Simulation summary

Task: estimate the r²SCAN+U and HSE06 result for rhombohedral La2CoCrO6 (R-3).
Answer: strongest infrared line 422 cm-1, strongest infrared line's intensity 2553 km/mol, total infrared intensity 9913 km/mol and highest polar longitudinal frequency 709 cm-1

Task: estimate the r2SCAN result for Y2WO6 (P212121).
Answer: strongest infrared line 369 cm-1, strongest infrared line's intensity 627 km/mol, total infrared intensity 9449 km/mol and highest polar longitudinal frequency 842 cm-1

Task: estimate the r2SCAN result for monoclinic SrNb2O6.
Answer: strongest infrared line 572 cm-1, strongest infrared line's intensity 2599 km/mol, total infrared intensity 14536 km/mol and highest polar longitudinal frequency 876 cm-1

Q: What does r²SCAN+U and HSE06 give for CaIrO3-type Fe2O3?
A: The strongest infrared line is 279 cm-1, the strongest infrared line's intensity is 2351 km/mol, the total infrared intensity is 5783 km/mol and the highest polar longitudinal frequency is 663 cm-1.

Q: What does r2SCAN give for wurtz-kesterite Li2ZnSnS4?
A: The strongest infrared line is 345 cm-1, the strongest infrared line's intensity is 328 km/mol, the total infrared intensity is 2547 km/mol and the highest polar longitudinal frequency is 421 cm-1.

Task: estimate the r2SCAN result for monoclinic KB21H18 (C2).
Answer: strongest infrared line 2634 cm-1, strongest infrared line's intensity 326 km/mol, total infrared intensity 4673 km/mol and highest polar longitudinal frequency 2755 cm-1

Q: What does r²SCAN+rVV10 and r²SCAN give for LiIn(IO3)4 (P-1)?
A: The strongest infrared line is 657 cm-1, the strongest infrared line's intensity is 3137 km/mol, the total infrared intensity is 12667 km/mol and the highest polar longitudinal frequency is 849 cm-1.

Task: estimate the r2SCAN result for monoclinic BaNd2BeO5 (P21/c).
Answer: strongest infrared line 252 cm-1, strongest infrared line's intensity 943 km/mol, total infrared intensity 7505 km/mol and highest polar longitudinal frequency 840 cm-1

Task: estimate the r2SCAN result for tetragonal Be2GeSiP4 (I-4).
Answer: strongest infrared line 579 cm-1, strongest infrared line's intensity 961 km/mol, total infrared intensity 2219 km/mol and highest polar longitudinal frequency 617 cm-1

Q: What does r2SCAN give for Pr4Si3S12 (R3c)?
A: The strongest infrared line is 482 cm-1, the strongest infrared line's intensity is 1292 km/mol, the total infrared intensity is 9754 km/mol and the highest polar longitudinal frequency is 568 cm-1.

Task: estimate the r²SCAN+U and HSE06 result for monoclinic Bi2CuMnO6 (C2).
Answer: strongest infrared line 381 cm-1, strongest infrared line's intensity 1368 km/mol, total infrared intensity 10616 km/mol and highest polar longitudinal frequency 651 cm-1

Task: estimate the r²SCAN+U and HSE06 result for rhombohedral BaBi3Fe3TiO12 (R3).
Answer: strongest infrared line 247 cm-1, strongest infrared line's intensity 4041 km/mol, total infrared intensity 25013 km/mol and highest polar longitudinal frequency 772 cm-1

Q: What does r²SCAN+rVV10 and r²SCAN give for monoclinic PS3F (Pc)?
A: The strongest infrared line is 463 cm-1, the strongest infrared line's intensity is 301 km/mol, the total infrared intensity is 1192 km/mol and the highest polar longitudinal frequency is 879 cm-1.

Q: What does r²SCAN+rVV10 and r²SCAN give for hexagonal Ba4OI6 (P63mc)?
A: The strongest infrared line is 290 cm-1, the strongest infrared line's intensity is 1040 km/mol, the total infrared intensity is 2265 km/mol and the highest polar longitudinal frequency is 318 cm-1.

Q: What does r2SCAN give for orthorhombic Zn2SnO4 (Cmmm)?
A: The strongest infrared line is 387 cm-1, the strongest infrared line's intensity is 1069 km/mol, the total infrared intensity is 4172 km/mol and the highest polar longitudinal frequency is 733 cm-1.

Q: What does r2SCAN give for triclinic Sr4Sn4O11 (P1)?
A: The strongest infrared line is 594 cm-1, the strongest infrared line's intensity is 1968 km/mol, the total infrared intensity is 15826 km/mol and the highest polar longitudinal frequency is 738 cm-1.

Q: What does r2SCAN give for orthorhombic Ba2PdF6 (Cmce)?
A: The strongest infrared line is 268 cm-1, the strongest infrared line's intensity is 341 km/mol, the total infrared intensity is 1888 km/mol and the highest polar longitudinal frequency is 563 cm-1.

Task: estimate the r²SCAN+rVV10 and r²SCAN result for tetragonal Cs2PtCl4 (P4/mmm).
Answer: strongest infrared line 306 cm-1, strongest infrared line's intensity 160 km/mol, total infrared intensity 328 km/mol and highest polar longitudinal frequency 316 cm-1

Task: estimate the r²SCAN+U and HSE06 result for Na2NiVF7 (Imma).
Answer: strongest infrared line 523 cm-1, strongest infrared line's intensity 537 km/mol, total infrared intensity 2637 km/mol and highest polar longitudinal frequency 636 cm-1

Q: What does r2SCAN give for monoclinic Rb3NpO4(OH)2·3H2O (C2/c)?
A: The strongest infrared line is 3105 cm-1, the strongest infrared line's intensity is 3572 km/mol, the total infrared intensity is 18649 km/mol and the highest polar longitudinal frequency is 3653 cm-1.

Task: estimate the r²SCAN and PBEsol+U result for MgScCrS4 (Imma).
Answer: strongest infrared line 267 cm-1, strongest infrared line's intensity 575 km/mol, total infrared intensity 3560 km/mol and highest polar longitudinal frequency 413 cm-1

Q: What does r2SCAN give for monoclinic Cu2ZrSe3 (C2/m)?
A: The strongest infrared line is 185 cm-1, the strongest infrared line's intensity is 403 km/mol, the total infrared intensity is 1097 km/mol and the highest polar longitudinal frequency is 281 cm-1.

Q: What does r²SCAN+U and HSE06 give for NaMnF3 (Pnma)?
A: The strongest infrared line is 384 cm-1, the strongest infrared line's intensity is 174 km/mol, the total infrared intensity is 1069 km/mol and the highest polar longitudinal frequency is 501 cm-1.

Task: estimate the r²SCAN+rVV10 and r²SCAN result for orthorhombic CsTbCdTe3 (Cmcm).
Answer: strongest infrared line 107 cm-1, strongest infrared line's intensity 265 km/mol, total infrared intensity 747 km/mol and highest polar longitudinal frequency 173 cm-1